Simulation summary

Q: What does RPBE on r2SCAN geometries give for Ta in solid solution in RuAl (Pm-3m, No. 221) (Δμ$_i$ ≤ 0 and vacancy E$_f$ ≥ 0 as the only bounds on the rich limits, no limits from other compounds) (remark: the same calculation in r2SCAN missed its lab check; this route is in doubt)?
A: The equilibrium activation energy of diffusion by Ru vacancies, from its most stable site (Ru-rich) is 5.85 eV, the equilibrium activation energy of diffusion by Al vacancies, from its most stable site (Ru-rich) is 6.07 eV, the equilibrium activation energy of diffusion by Ru vacancies, from its most stable site (Al-rich) is 2.26 eV and the equilibrium activation energy of diffusion by Al vacancies, from its most stable site (Al-rich) is 7.56 eV.